## Zr4Mo4SiGe3 in Pm
DFT (PBEsol) results
calculated E_gap: 0.00 eV

## ordered Pb3Zn2Se2Te0.5S2.5 in No. 6, in the unit cell of Pb6Sn4Se4TeS5
hybrid DFT (HSE06) results
calculated E_gap: 1.40 eV

## tungsten diarsenide in No. 12
hybrid DFT (HSE06) results
calculated E_gap: 0.00 eV

## PtTiO4 in No. 44
HSE06+D3(BJ) results
remark: doubtful
calculated E_gap: 1.53 eV

## TaAu2Se in No. 166
rVV10 results
calculated E_gap: 0.00 eV

## CsCl-type AuTi, pressure: 7.5 GPa
MS0 results
calculated E_gap: 0.00 eV

## V3SnO8 in P2, +2.25% biaxial strain in the (100) plane, other dimensions held
DFT (r2SCAN) results
calculated E_gap: 0.00 eV

## GaYS3 in No. 62
SCAN0 results
calculated E_gap: 3.15 eV